formula & space group & system & theory & result & lab value \\
\hline
YCu$_{5}$S$_{4}$ & P2$_{1}$/c, #14 & - & r²SCAN+rVV10 & theoretical density 5.33 g/cm3; signed distance to the hull of all other phases (positive above) 30 meV atom⁻¹; atomisation energy per atom 4.49 eV atom⁻¹ & - \\
La$_{3}$Sc$_{2}$AlO$_{9}$ & P$\bar{1}$, #2 & - & r2SCAN & theoretical density 6.01 g/cm3; signed distance to the hull of all other phases (positive above) 23 meV atom⁻¹; atomisation energy per atom 7.00 eV atom⁻¹ & - \\
Sr$_{5}$Ru$_{3}$ & P321, #150 & - & r2SCAN & theoretical density 3.46 g/cm3; atomisation energy per atom 3.43 eV atom⁻¹; DOS at the Fermi level 0.76 per eV per atom & - \\
WRu3 & Pmm2 & - & r2SCAN & theoretical density 14.36 g/cm3; atomisation energy per atom 6.73 eV atom⁻¹; DOS at the Fermi level 0.844 per eV per atom & - \\
NiPd$_{2}$O$_{5}$ & P$\bar{3}$, #147 & - & r²SCAN+U & theoretical density 7.04 g/cm3; signed distance to the hull of all other phases (positive above) 33 meV atom⁻¹ & - \\
PtV$_{2}$O$_{6}$ & P4$_{2}$/mnm, #136 & - & r2SCAN & theoretical density 7.14 g/cm3; atomisation energy per atom 5.54 eV atom⁻¹ & - \\
ZrCoPdIn & F$\bar{4}$3m, #216 & - & r2SCAN & theoretical density 9.10 g/cm3; signed distance to the hull of all other phases (positive above) 5 meV atom⁻¹; atomisation energy per atom 4.75 eV atom⁻¹; DOS at the Fermi level 0.35 per eV per atom & - \\
Mn2Co4Ga & Immm & - & r2SCAN & theoretical density 8.56 g/cm3; signed distance to the hull of all other phases (positive above) 16 meV atom⁻¹; DOS at the Fermi level 0.65 per eV per atom & - \\
VCoPd & I4mm, #107 & no spin & r2SCAN & theoretical density 9.39 g/cm3; atomisation energy per atom 4.54 eV atom⁻¹; DOS at the Fermi level 0.611 per eV per atom & - \\
CoBe & Pm-3m & - & r2SCAN & theoretical density 6.62 g/cm3; atomisation energy per atom 4.44 eV atom⁻¹; DOS at the Fermi level 0.848 per eV per atom & density = 6.307 g/cm³ (X-ray density) \\
ordered Mg$_{0.5}$Hg$_{0.25}$Cd$_{0.25}$Te & I$\bar{4}$, #82 & - & r²SCAN+rVV10 & theoretical density 5.32 g/cm3; signed distance to the hull of all other phases (positive above) 10 meV atom⁻¹; atomisation energy per atom 2.64 eV atom⁻¹ & - \\
MgV$_{2}$O$_{4}$ & I4$_{1}$/a, #88 & - & r²SCAN+U & theoretical density 4.22 g/cm3 & MgV2O4 (spinel, Fd-3m): density = 4.246 g/cm³ (X-ray density) \\
Sc$_{2}$O$_{2}$(SeO$_{3}$) & P$\bar{1}$, #2 & no spin & r²SCAN+rVV10 & theoretical density 3.80 g/cm3; atomisation energy per atom 5.81 eV atom⁻¹ & - \\
Nb$_{2}$Rh$_{2}$B$_{3}$ & P$\bar{3}$, #147 & - & r2SCAN & theoretical density 8.76 g/cm3; signed distance to the hull of all other phases (positive above) 130 meV atom⁻¹; atomisation energy per atom 6.61 eV atom⁻¹; DOS at the Fermi level 0.35 per eV per atom & - \\
LiCaFeF6 & P-31c & - & r²SCAN+U & theoretical density 3.24 g/cm3; signed distance to the hull of all other phases (positive above) -7 meV atom⁻¹ & - \\
Sc$_{3}$Ni$_{5}$Cu$_{7}$Cd$_{3}$ & P3m1, #156 & - & r²SCAN+rVV10 & theoretical density 8.19 g/cm3; signed distance to the hull of all other phases (positive above) 7 meV atom⁻¹; atomisation energy per atom 4.17 eV atom⁻¹; DOS at the Fermi level 0.63 per eV per atom & - \\